Computed values

When single Ru atom on defective monolayer h-BN (free-standing, 4-atom vacancy: one B and its three first neighbours) is calculated with rev-vdW-DF2 on r2SCAN+rVV10 geometries (remark: the same calculation in r2SCAN+rVV10 missed its lab check), the E_bind at the most favourable binding site, free-atom reference, positive when bound is 4.30 eV and the energy at the global minimum site vs. adatom on the pristine sheet is -3.15 eV.
We ran PBEsol + defect scattering theory on oxygen at an interstitial site (O(i)) in elemental tantalum (Ta) [Im-3m, no. 229] and found that its dilute-limit defect resistivity per at.% is 4.22 μΩ cm per at.%.
When gaseous InPhCl2 (name: dichloro(phenyl)indium) is calculated with ωB97M-V//ωB97X-D3(BJ) (remark: not checked against measurements), the ionisation energy (vertical) is 9.64 eV, the adiabatic ionization potential is 9.28 eV, the electron affinity at the fixed neutral geometry is 0.35 eV, the electron affinity E(optimized neutral) − E(optimized anion) is 1.74 eV and the vertical detachment energy of the anion is 2.79 eV.
We ran optB88-vdW//rev-vdW-DF2 on Ir(acac)(CO)2* on the Ir(111) surface (acac: acetylacetonate) (remark: the same calculation in rev-vdW-DF2 missed its lab check) and found that its adsorption energy E_ads (negative = bound) is -3.00 eV and its reaction energy to form it from solid iridium and gaseous CH4, H2O and H2 is 6.32 eV.